Calculated properties

Q: What does r²SCAN give for B for Ge in plane 4 (site 3, with 3 Ge and 1 Si as neighbours) at a contact of amorphous Ti0.50(Si,Ge)0.50 on Si0.5Ge0.5, sample 3?
A: The volume added by the dopant is -15.9 Å³, the energy left once the dopant is taken out is 0.0021 eV and the volume change left once the dopant is taken out, in size is 1.1 Å³.

Q: What does r²SCAN give for B substituting for Si in plane 5 (site 1, 4 Si neighbors) at the a-Ti0.50Si0.50/Si interface, sample 10?
A: The volume added by the dopant is -11.6 Å³, the energy left once the dopant is taken out is 0.0015 eV and the volume change left once the dopant is taken out, in size is 0.24 Å³.

Q: What does r²SCAN give for S substituting for Si in plane 2 (site 1, 4 Si neighbors) at the a-Ti0.50Si0.50/Si interface, sample 14?
A: The volume added by the dopant is -10.4 Å³, the energy left once the dopant is taken out is 0.00047 eV and the volume change left once the dopant is taken out, in size is 0.36 Å³.

Q: What does r²SCAN give for S substituting for Ge in the amorphous layer at the Ti0.50(Si,Ge)0.50/Si0.5Ge0.5 interface (site 2, coordinated by 2 Ti, 2 Ge and 2 Si, sample 20) (remark: the film changed)?
A: The volume added by the dopant is 2.88 Å³, the energy left once the dopant is taken out is -0.20 eV and the volume change left once the dopant is taken out, in size is 1.3 Å³.

Task: estimate the r²SCAN result for Sb substituting for Si in plane 3 (site 2, 4 Si neighbors) at the a-Ti0.62Si0.38/Si interface, sample 2.
Answer: volume added by the dopant 3.10 Å³, energy left once the dopant is taken out 0.00086 eV and volume change left once the dopant is taken out, in size 0.27 Å³

Task: estimate the r²SCAN result for a-Ti0.50(Si,Ge)0.50/Si0.5Ge0.5 (contact sample 3, dopant: In on Ge, plane 4, site 3, NN: 3 Ge, 1 Si).
Answer: volume added by the dopant 0.276 Å³, energy left once the dopant is taken out 0.0022 eV and volume change left once the dopant is taken out, in size 0.53 Å³

Q: What does r²SCAN give for Sn substituting for Si in plane 4 (site 1, 4 Si neighbors) at the a-Pt0.50Si0.50/Si interface, sample 3?
A: The volume added by the dopant is 7.18 Å³, the energy left once the dopant is taken out is 0.0022 eV and the volume change left once the dopant is taken out, in size is 0.052 Å³.

Q: What does r²SCAN give for a-Ti0.33(Si,Ge)0.67/Si0.5Ge0.5 contact sample 4 with Al incorporated on Ge site 4 (layer 2, neighbouring atoms: 1 Ti, 3 Ge, 1 Si)?
A: The volume added by the dopant is -0.529 Å³, the energy left once the dopant is taken out is 0.00075 eV and the volume change left once the dopant is taken out, in size is 0.23 Å³.

Q: What does r²SCAN give for Sn for Si in the film (site 8, with 8 Ti and 1 Si as neighbours) at a contact of amorphous Ti0.62Si0.38 on Si, sample 2?
A: The volume added by the dopant is 4.58 Å³, the energy left once the dopant is taken out is 0.0013 eV and the volume change left once the dopant is taken out, in size is 0.33 Å³.

Q: What does r²SCAN give for As for Si in plane 2 (site 1, with 1 Ti and 4 Si as neighbours) at a contact of amorphous Ti0.50Si0.50 on Si, sample 11?
A: The volume added by the dopant is 4.04 Å³, the energy left once the dopant is taken out is 3e-05 eV and the volume change left once the dopant is taken out, in size is 0.062 Å³.

Q: What does r²SCAN give for a-Ti0.33(Si,Ge)0.67/Si0.5Ge0.5 (contact sample 3, dopant: As on Ge, plane 3, site 3, NN: 3 Ge, 1 Si)?
A: The volume added by the dopant is 0.135 Å³, the energy left once the dopant is taken out is 0.00074 eV and the volume change left once the dopant is taken out, in size is 0.23 Å³.

Task: estimate the r²SCAN result for Sn for Si in plane 2 (site 2, with 1 Zr and 4 Si as neighbours) at a contact of amorphous Zr0.50Si0.50 on Si, sample 2.
Answer: volume added by the dopant 8.82 Å³, energy left once the dopant is taken out 0.0024 eV and volume change left once the dopant is taken out, in size 0.20 Å³